At the transition-state theory on rev-vdW-DF2//r2SCAN+rVV10 level, HfCl4 adsorbed on a full inhibitor layer of aniline (bound by aniline → C6H6N* + ½ H2; 1.9 per nm²), less one molecule per cell, on bare Ru(0001) (1.57 nm² cell, gas at 10 Pa) (remark: not checked against measurements; with estimated vibrations) shows a log10 of the fractional coverage of physisorbed or chemisorbed intact molecules in equilibrium with the gas at 250 °C, not counting reactions of 0.0.

According to transition-state theory on r2SCAN+rVV10, H2 adsorbed on a full inhibitor layer of methanesulfonic acid (bound by MeSO3H + NH2* → CH3SO3* + NH3; 3.4 per nm²) on non-crystalline Si3N4 with 4.3 surface NH2 and 4.3 surface NH per square nanometer (1.16 nm² cell, gas at 10 Pa) (remark: this method missed its lab check on layers' densities and losses; one patch of a glass that a learned potential made; the slab has a lower form) has a log10 of the fractional coverage of physisorbed or chemisorbed intact molecules in equilibrium with the gas at 250 °C, not counting reactions of -7.8.

According to transition-state theory on rev-vdW-DF2//r2SCAN+rVV10, 1,3-dimethylimidazol-2-ylidene adsorbed on methylated amorphous SiO2 with 2.8 Si-CH3/nm² and 1.4 OH/nm² (model of SiOCH) (1.45 nm² cell, gas at 10 Pa) (remark: not checked against measurements; one patch of a glass that a learned potential made; the slab may have a lower form) has a log10 of the fractional coverage of physisorbed or chemisorbed intact molecules in equilibrium with the gas at 250 °C, not counting reactions of -2.3.

According to transition-state theory on r2SCAN+rVV10, bis(ethylcyclopentadienyl)ruthenium adsorbed on a full inhibitor layer of acetylacetone (enol) (bound by Hacac → C5H7O2* + ½ H2; 2.7 per nm²) on bare W(110) surface (1.48 nm² cell, gas at 10 Pa) (remark: not checked against measurements; with estimated vibrations) has a log10 of the fractional coverage of physisorbed or chemisorbed intact molecules in equilibrium with the gas at 250 °C, not counting reactions of -7.6.